## an extra In atom in amorphous Al2O3, charge +2, Fermi level at mid-gap, mean over cells' lowest sites
DFT-r2SCAN results
remark: not checked against measurements; a learned potential made the glass
insertion energy relative to bulk In: 2.34 eV
solution energy relative to a free indium atom: -0.05 eV

## AlTi in #123, P bound to the Ti vacancy, P coordinated by 7 Ti and 5 Al, one Al displaced from its site onto the Ti sublattice, vacancy formation energy included, P from PH3 with H2 as by-product, removed Ti referenced to elemental Ti
RPBE on rescaled r2SCAN geometries results
remark: not checked against measurements; run without spin, though r2SCAN would give the crystal moments
solution energy E_sol excluding zero-point energy: -0.17 eV
ΔE_sol (with r2SCAN ZPE correction): -0.36 eV